Calculated properties

clean (100)-oriented TiN surface, tricarbonyl(trimethylenemethane)ruthenium adsorbed on a full inhibitor layer of butanal (bound by butanal → C4H7O* + ½ H2; 5.6 per nm²), less one molecule per cell,, 1.78 nm² periodic slab model | transition-state theory on r2SCAN+rVV10 (remark: not checked against measurements; with estimated vibrations) | Arrhenius Ea for molecular desorption at 250 °C: 0.47 eV | log10(A_des / s⁻¹) for molecular desorption at 250 °C: 17.6 | log10 of the rate coefficient for molecular desorption in s⁻¹ at 150 °C: 11.9 | log10 of the rate coefficient for molecular desorption in s⁻¹ at 250 °C: 13.0
oxygen vacancy near the a-HfO2/a-InGaZnO4 interface, interface 1, depth 4.3 Å into a-HfO2, first shell of 3 Hf, Fermi energy at the a-InGaZnO4 VBM, molecular O2 as reference | r2SCAN meta-GGA (remark: one site in one model; a nearby site is lower; a lower state of another sort isn't counted; includes a wider rearrangement of the stack; a lower structure may be missing; not checked against measurements) | formation energy of the defect with charge q = +2: 0.00 eV
NiSi (nickel silicide) (Pnma, orthorhombic), substitutional Ga impurity at the Ni site | RPBE + defect scattering theory (remark: not checked against measurements) | isotropic average of the dilute-limit defect resistivity per at.%: 10.8 μΩ cm per at.%
gas-phase reaction Nb(OMe)5 → NbH(OMe)4 + HCHO | r2SCAN-D4//PBE0-D3(BJ) (remark: not checked against measurements; the saddle lies below the separated products) | ΔH^‡(298 K), single step: 199.8 kJ mol⁻¹
the aqueous equilibrium [TiF3(H2O)3] + F⁻ ⇌ [TiF4(H2O)2]⁻ + H2O | PBE0-D3(BJ)/SMD//B3LYP-D4 with no outer waters (remark: the same calculation in ωB97M-V/SMD missed its lab check; the method's mean absolute error on like measurements is 8.8 log units) | common logarithm of the equilibrium binding constant at 25 °C: 14.0
wurtzite GaN (P63mc), F on N's site next to Mg on Ga's site, charge +1 | r2SCAN meta-GGA | ⟨q_Bader⟩ over 2 Ga atoms at 4.0 Å from the defect centre: 1.61 e | ⟨q_Bader⟩ over 2 N atoms at 4.0 Å from the defect centre: -1.60 e
uncovered (110) face of molybdenum, F atom (in F5W; bonded to W) of the adsorbed product of the step WF6 → WF5* + F*, surface coverage 0.89 nm⁻² | r2SCAN+rVV10 (remark: the product may have lower forms) | fluorine–tungsten bond length: 1.91 Å | height relative to the topmost heavy atom of the surface before adsorption: 4.0 Å
Si adatom on C40 NbSi2(11-20) (Nb/Si-terminated), most stable bulk-truncated termination | r2SCAN + transition-state theory with r2SCAN vibrations (remark: this method missed its lab check on pure metals' adatoms; this ideal face wouldn't be stable in equilibrium) | base-10 logarithm of the defect diffusion coefficient (cm²/s) parallel to [001] at 300 °C: -14.3
rupture of the B–O bond of B(OH)F-OSi(OH)3 (a molecular model of borosilicate glass) by the HF2⁻ anion in water, microsolvated by 3 extra waters, 1 mol/L etchant, associative route | PBE0-D3(BJ)/SMD//B3LYP-D4 (remark: this method missed its lab check) | Gibbs free energy of the reactant complex relative to the separated reactants at 25 °C: 1.7 kJ mol⁻¹ | ΔG‡(TS1) vs. separated reactants (B–F formation, 25 °C): 25.4 kJ mol⁻¹ | free energy ΔG of the reaction intermediate referenced to infinitely separated reactants (adduct, 25 °C): -26.5 kJ mol⁻¹ | Gibbs free energy of TS2 (B–O bond cleavage with 2 H transfers) relative to the separated reactants at 25 °C: 32.2 kJ mol⁻¹ | free energy of the product complex with respect to the isolated reactants at 25 °C: -43.5 kJ mol⁻¹
one Ca atom on substrate-free monolayer 1H-MoS2 with an isolated O_S point defect in the top S sublayer | r2SCAN+rVV10 (remark: not checked against measurements; assumes that the spin changes freely) | permeation barrier through the sheet from the upper side, relative to the adsorption site where the atom lands: 6.48 eV | energy barrier for penetration through the sheet from below, measured from the landing site: 5.55 eV
Ti2AlC (titanium aluminum carbide) (P63/mmc, hexagonal), Co diffusion by exchange with a vacancy, on the Al sublattice, in a pair with one Al vacancy | RPBE on r2SCAN geometries (remark: the same calculation in r2SCAN missed its lab check; a lower path may be missing) | Q at fixed vacancy concentration: 0.61 eV
a-Al2O3 surface, F surface density 7.2 nm⁻², reaction AlI2* + F* + SiI4(g) → AlI3* + SiFI3(g) at a top Al atom (originally bonded to 2 O and 2 F), in-plane supercell area: 1.11 nm2 | r2SCAN+rVV10 (remark: not checked against measurements; a state may be metastable; one patch of a glass that a learned potential made; the surface is metastable, as it has a lower form) | reaction energy of the ligand uptake step: 0.83 eV
Os-Al compound Os2Al3 (I4/mmm, tetragonal), Os-rich by 0.2 at.% | PBEsol + dilute-defect thermodynamics (remark: the same calculation in r2SCAN missed its lab check on diffusion in compounds; uses lower magnetic states in which it wasn't relaxed) | Q_eff for basal-plane diffusion via Al vacancies at 300 °C, E_f + Em: 2.72 eV | apparent basal-plane diffusion activation energy at 300 °C, Al antisite–vacancy complex mechanism, formation plus migration: 7.22 eV | apparent basal-plane diffusion activation energy at 300 °C, Os antisite–vacancy complex mechanism, formation plus migration: 2.59 eV | Q_eff (E_f + Em) for diffusion via Al interstitials, ⊥ c, 300 °C: 5.69 eV
*C2H5 + *O → *CH3CH + *OH on W(110) | r2SCAN+rVV10//rev-vdW-DF2 (remark: the same calculation in rev-vdW-DF2 missed its lab check) | ΔE‡ from the separately adsorbed reactants: 1.43 eV
B2 LaTl | RPBE + Boltzmann transport with electron-phonon scattering (remark: the same calculation in r2SCAN missed its lab check) | ρph(295 K): 50.4 uOhm cm | electron mean free path at 295 K, ρλ/ρph: 4.52 nm
surface reaction Ru(CH3CH(CH2)CH3)Cl3(ads) → RuCl3(ads) + CH3CH(CH2)CH3(ads) on Al-terminated RuAl(100) | r2SCAN+rVV10//rev-vdW-DF2 (remark: this method puts whole depositions too far uphill; a bond is so stretched that an adsorbate may be little more than its pieces) | energy of reaction with all species adsorbed separately: 0.66 eV
α-quartz SiO2 (P3221), Hf on Si's site next to interstitial H, net spin 1 μB at charge 0 and 0 μB at charge -1, in a metastable form at charge 0 | DD-r2SCAN (remark: one charge is never the lowest (negative U); one vibration describes it poorly; such barriers missed their lab check, and real ones can be far lower) | classical activation energy for electron capture at charge 0, from the CC diagram: 0.65 eV | nonradiative electron capture barrier in the Marcus approximation, charge state 0 before capture: 0.42 eV | Marcus activation energy for hole capture by the defect in charge state -1: 0.95 eV
TiSi2-type TiGe2, (111) top surface, in-plane current perpendicular to [1-10], single crystal, fully diffuse surfaces, axes chosen so that a < b < c | r2SCAN + a Boltzmann size-effect model (remark: not checked against measurements; its bulk resistivity comes from a calculation that missed its lab check) | film resistivity ρ at t = 5 nm, T = 295 K: 27.0 uOhm cm | film resistivity ρ at t = 10 nm, T = 295 K: 20.7 uOhm cm | film resistivity ρ at t = 20 nm, T = 295 K: 17.1 uOhm cm
gas-phase dissociation NiCpH → NiCp + H | r2SCAN-D4//ωB97X-D3(BJ) (remark: not checked against measurements) | bond dissociation energy D_0: 3.13 eV
surface reaction NH2NH_ads → NHNH_ads + H_ads on single-crystal Ru(10-15) | RPBE//rev-vdW-DF2 | barrier height from the adsorbed reactant to the transition state: 1.02 eV
the reaction CoCl2* + Al* → AlCl* + CoCl* on Co(0001) | rev-vdW-DF2 (remark: the saddle has no imaginary mode on a rigid slab; the saddle is only one stage's, and another may be higher; DFT didn't follow the whole path) | dTS(Co-Cl), breaking bond: 2.20 Å | chlorine-aluminum distance in the activated complex (bond being formed): 2.90 Å | transition-state net Bader charge of the adsorbate: 0.30 e | zero-point vibrational energy correction to the forward reaction barrier: -0.01 eV
Sc in place of one Ni atom 4.2 Å below the Al/Ni-terminated NiAl(110) surface | rev-vdW-DF2 (remark: this method missed its lab check on pure metals) | ΔE for host + Sc(s) → host with Sc replacing one Ni + Ni(s, ferromagnetic): 1.88 eV
wz-AlN:Zn,Zr with 8.33% Zn and 8.33% Zr as percentages of all cation sites, (0001) film, 0% epitaxial strain, one Al40Zn4Zr4N48 SQS supercell | r2SCAN meta-GGA (remark: not checked against measurements) | longitudinal wave velocity along the c axis at constant electric displacement: 9.64 km/s
amorphous In-Ga-Zn-O (In:Ga:Zn = 2:1:2), O atom (bonded to 1 Ga and 3 Zn at 1.90 to 2.13 Å), no defects, quench #3 | LAK on r2SCAN geometries (remark: such values missed their lab check; a learned potential made the glass) | C_Q (e²qQ/h) of ¹⁷O: 1.89 MHz